Simulation summary

Formula	Space group	System	Method	Result
SrPd3Pt2	Cmmm	-	DFT-PBEsol	D_calc 12.16 g cm⁻³; avg. NN distance rNN 2.743 Å; lattice parameter a 5.354 Å; lattice parameter b 9.306 Å; c-axis length 4.370 Å; average distance from Pt to its 6 nearest neighbors 2.674 Å
Si2CGe	No. 160	antimony substituting for silicon (3-fold site), doped with 7.14% antimony	TPSS	N(E) within ~0.4 eV of EF 0.148 states/eV per atom
BiSbSTe2	-	isolated sheet	hybrid DFT (HSE06)	CBM depth below vacuum 4.2 eV
Sc2In3AlN6	No. 10	-	DFT (r2SCAN)	average distance from Sc to its 6 nearest neighbors 2.310 Å; average distance from In to its 6 nearest neighbors 2.267 Å